{"compound": "the reaction SiIOCH(CH2N(CH3)2)(CH3)* → SiOCH(CH2N(CH3)2)(CH3)* + I* on Si-terminated NiSi2(111)", "method": "rev-vdW-DF2", "remark": "this method missed its lab check; close to its periodic image, so may depend on the cell's size", "activation barrier from the adsorbed reactant [eV]": 0.03}
{"compound": "reaction cyclo[C(CH2CH3)(O)CHCHCHCHCH]* → PhEt* + O* on Ru(0001)", "system": "PhEt: ethylbenzene", "method": "optB88-vdW//rev-vdW-DF2", "remark": "the same calculation in rev-vdW-DF2 missed its lab check", "activation barrier from the adsorbed reactant [eV]": 0.34}
{"compound": "the reaction SiClF3* → SiClF2* + F* on Ru/Si-terminated CsCl-type RuSi(110)", "method": "RPBE//rev-vdW-DF2", "remark": "the saddle is mainly another motion than the bond's breaking; the reactant is unbound in this method, so this means little", "activation barrier from the adsorbed reactant [eV]": 1.34}
{"compound": "the reaction Rh(acac)3* → Rh(acac)2* + acac* on Rh(111) precovered with 5.1 H per nm²", "system": "1.57 nm² cell, acac: acetylacetonate", "method": "RPBE//rev-vdW-DF2", "remark": "DFT didn't follow the whole path; the reactant is unbound in this method, so this means little", "activation barrier from the adsorbed reactant [eV]": 0.96}
{"compound": "formation of Mo((CH3)3CN)* and (CH3)3CN* from Mo((CH3)3CN)2* on the Mo(110) slab", "method": "RPBE//rev-vdW-DF2", "remark": "a ligand is bound by another atom than usual; the saddle is mainly another motion than the bond's breaking", "activation barrier from the adsorbed reactant [eV]": 0.32}
{"compound": "elementary step CH2NH2* + * → CH2* + NH2* on Cu(111)", "method": "optB88-vdW//rev-vdW-DF2", "remark": "the same calculation in rev-vdW-DF2 missed its lab check", "activation barrier from the adsorbed reactant [eV]": 1.40}
{"compound": "the reaction TiNI3* → TiI3* + N* on N/Ti-terminated TiN(100)", "method": "r2SCAN+rVV10//rev-vdW-DF2", "remark": "the same calculation in rev-vdW-DF2 missed its lab check", "activation barrier from the adsorbed reactant [eV]": 3.24}
{"compound": "reaction Cu(acac)2* → Cu(acac)* + acac* on Al-terminated θ-CuAl2(001) precovered with 21.9 Cu per nm²", "system": "1.83 nm² cell, acac: acetylacetonate", "method": "r2SCAN+rVV10//rev-vdW-DF2", "remark": "the same calculation in rev-vdW-DF2 missed its lab check on clean surfaces' barriers; the surface itself rearranges; the layer rearranges into a lower form than its reference; an adsorbed state may be short-lived; it may split as it lands; the barrier may be far too high, as the path may not begin at the reactant's lowest pose; counts from the reactant's rearranged layer; the layer is metastable", "activation barrier from the adsorbed reactant [eV]": 0.62}
{"compound": "decomposition of surface-bound CHCHCHCC to surface-bound C2H2 and CHCC on silicon-terminated NbSi2(10-12)", "method": "rev-vdW-DF2", "remark": "this method missed its lab check; the barrier may be far too high, as the path may not begin at the reactant's lowest pose", "activation barrier from the adsorbed reactant [eV]": 1.68}
{"compound": "Ta(CH3CH(CH2)CH3)(CH3)3Cl* dissociation to Ta(CH3)3Cl* and CH3CH(CH2)CH3* on Al-terminated Al3Ta(110)", "method": "rev-vdW-DF2", "remark": "this method missed its lab check", "activation barrier from the adsorbed reactant [eV]": 0.43}
{"compound": "reaction AlH3(N(CH3)3)* → AlH3* + N(CH3)3* on Al/Ni-terminated NiAl(110) precovered with 4.3 CO per nm²", "system": "surface cell area 0.94 nm²", "method": "optB88-vdW//rev-vdW-DF2", "remark": "the same calculation in rev-vdW-DF2 missed its lab check on clean surfaces' barriers", "activation barrier from the adsorbed reactant [eV]": 0.92, "energy of the transition state relative to the gas-phase reactant [eV]": -1.11}
{"compound": "dissociation of adsorbed MoNF into adsorbed MoN and F on Mo/N-terminated β-Mo2N(001)", "method": "r2SCAN+rVV10//rev-vdW-DF2", "remark": "the same calculation in rev-vdW-DF2 missed its lab check", "activation barrier from the adsorbed reactant [eV]": 1.29}
{"compound": "reaction Mo(PF3)* → Mo* + PF3* on Si-terminated tetragonal MoSi2(112)", "method": "optB88-vdW//rev-vdW-DF2", "remark": "the same calculation in rev-vdW-DF2 missed its lab check", "activation barrier from the adsorbed reactant [eV]": 1.29}
{"compound": "reaction Al(N(CH3)2)2(EtCp)* → Al(N(CH3)2)(EtCp)* + N(CH3)2* on Al-terminated RuAl(100)", "method": "optB88-vdW//rev-vdW-DF2", "remark": "the same calculation in rev-vdW-DF2 missed its lab check", "activation barrier from the adsorbed reactant [eV]": 0.88, "energy of the transition state relative to the gas-phase reactant [eV]": -2.49}
{"compound": "the reaction CHC(C)C* → CCC* + CH* on Ni(111)", "method": "rev-vdW-DF2", "remark": "this method missed its lab check", "activation barrier from the adsorbed reactant [eV]": 0.53}
{"compound": "reaction SiF* → F* + Si* on Si-terminated C49-TiSi2(021) (axes a < c < b)", "method": "r2SCAN+rVV10//rev-vdW-DF2", "remark": "the same calculation in rev-vdW-DF2 missed its lab check; the surface itself rearranges", "activation barrier from the adsorbed reactant [eV]": 1.33}
{"compound": "reaction SiClOCH(CH2N(CH3)2)(CH3)* → SiOCH(CH2N(CH3)2)(CH3)* + Cl* on Ni/Si-terminated NiSi(010) (axes b < a < c)", "method": "RPBE//rev-vdW-DF2", "remark": "the surface itself rearranges", "activation barrier from the adsorbed reactant [eV]": 0.40}
{"compound": "the reaction CH3C(CH)NCCH3* → CH3C(CH)N* + CH3C* on Si-terminated CoSi2(111)", "method": "RPBE//rev-vdW-DF2", "activation barrier from the adsorbed reactant [eV]": 0.84}
{"compound": "surface reaction acac(ads) → CH3C(O)CHC(CH2)O(ads) + H(ads) on Pt(111)", "system": "acac: acetylacetonate", "method": "RPBE//rev-vdW-DF2", "activation barrier from the adsorbed reactant [eV]": 0.92}
{"compound": "reaction Al(N(CH3)2)(MeCp)* → Al(MeCp)* + N(CH3)2* on Al/Sc-terminated Al3Sc(111)", "method": "rev-vdW-DF2", "remark": "this method missed its lab check", "activation barrier from the adsorbed reactant [eV]": 0.68}
{"compound": "elementary step W(CH3)6* + * → W(CH2)(CH3)5* + H* on tetragonal WSi2(112) with Si termination", "method": "r2SCAN+rVV10//rev-vdW-DF2", "remark": "the same calculation in rev-vdW-DF2 missed its lab check; only an estimate, as no saddle converged", "activation barrier from the adsorbed reactant [eV]": 0.63, "energy of the transition state relative to the gas-phase reactant [eV]": 0.03}
{"compound": "reaction Pt(cod)* → Pt(cyclo[CH2CH2CHCHCH2CHCHCH])* + H* on Si-terminated PtSi(011) (axes b < a < c)", "system": "cod: 1,5-cyclooctadiene", "method": "r2SCAN+rVV10//rev-vdW-DF2", "remark": "the same calculation in rev-vdW-DF2 missed its lab check", "activation barrier from the adsorbed reactant [eV]": 1.22}
{"compound": "H loss from Ta(NH3)Cl2* to give Ta(NH2)Cl2* and H* on the N-terminated (10-11) facet of epsilon-TaN", "method": "optB88-vdW//rev-vdW-DF2", "remark": "the same calculation in rev-vdW-DF2 missed its lab check", "activation barrier from the adsorbed reactant [eV]": 0.74}
{"compound": "the reaction Ir(MeCp)(chd)* → Ir(cyclo[C(CH2)CHCHCHCH])(chd)* + H* on Ir(111) precovered with 5.0 O per nm²", "system": "1.61 nm² cell, chd: 1,3-cyclohexadiene", "method": "optB88-vdW//rev-vdW-DF2", "remark": "the same calculation in rev-vdW-DF2 missed its lab check on clean surfaces' barriers", "activation barrier from the adsorbed reactant [eV]": 0.93, "energy of the transition state less that on the clean surface, both relative to the gas [eV]": -0.04}
{"compound": "decomposition of surface-bound CH3CH to surface-bound CH3 and CH on aluminum-terminated Al3Ti(110)", "method": "rev-vdW-DF2", "remark": "this method missed its lab check", "activation barrier from the adsorbed reactant [eV]": 1.35}
{"compound": "surface reaction SiCl2F* → SiCl2* + F* on the Ni-terminated δ-Ni2Si(100) surface (axes b < a < c)", "method": "optB88-vdW//rev-vdW-DF2", "remark": "the same calculation in rev-vdW-DF2 missed its lab check", "activation barrier from the adsorbed reactant [eV]": 1.16}
{"compound": "the reaction CH3NCH2* → CH3NCH* + H* on W(110)", "method": "rev-vdW-DF2", "remark": "this method missed its lab check", "activation barrier from the adsorbed reactant [eV]": 0.27, "energy of the transition state relative to the gas-phase reactant [eV]": -2.55}
{"compound": "reaction Al(CH3)2(Cp)* → Al(CH3)2* + (Cp)* on Al/Co-terminated CoAl(110)", "method": "rev-vdW-DF2", "remark": "this method missed its lab check; a lower path, on which other bonds change too, may exist; further bonds break past the saddle", "activation barrier from the adsorbed reactant [eV]": 0.16, "energy of the transition state relative to the gas-phase reactant [eV]": -1.74}
{"compound": "SiHCl* → SiH* + Cl* on Co/Si-terminated CoSi(100)", "method": "RPBE//rev-vdW-DF2", "activation barrier from the adsorbed reactant [eV]": 0.20}
{"compound": "the reaction CH2C(O)CHC(CH2)O* → CH2C(O)CHC(CH)O* + H* on Co(0001)", "method": "optB88-vdW//rev-vdW-DF2", "remark": "the same calculation in rev-vdW-DF2 missed its lab check", "activation barrier from the adsorbed reactant [eV]": 0.86}